DFT results

Q: What does DFT-PBEsol give for the band of the symmetric C-H stretch of CH3 bonded to Si (3 modes per cell) at the reacting site before the step O-SiMe3* + WF6 → O-WF5* + SiMe3F (earlier: SiMe3(NMe2) binds at O-H and loses NMe2 as HNMe2) on hydroxylated (101) face of α-cristobalite SiO2 with 4.9 OH nm⁻² present as single silanols (slab model with a cell area of 1.6 nm²) (remark: such values missed their lab check in r2SCAN+rVV10)?
A: The ω_harm (intensity-weighted mean) is 2945 1/cm.